Calculated properties

orthorhombic Zn2Cu5Au (Pbam), Ag_Au center, sublattice concentration 1/4 by r²SCAN → length of lattice vector a 5.294 Å, cell length b 10.51 Å, c-axis lattice parameter 3.659 Å, mean distance between the dopant and its 12 nearest neighbours 2.660 Å, per-atom volume change ΔV/V0 -0.099 %
tetragonal ordered SrCu2Sn0.5Ge1.5 (P-4m2) by r²SCAN → length of lattice vector a 4.282 Å, c-axis lattice parameter 10.50 Å
cubic PdP2 (Pa-3) by r²SCAN → length of lattice vector a 5.737 Å
MgZnSeTe (R3m), P substituting for Se, 1 in 16 by r²SCAN → length of lattice vector a 4.264 Å, c-axis lattice parameter 20.99 Å, mean distance between the dopant and its 4 nearest neighbours 2.410 Å, per-atom volume change ΔV/V0 -0.292 %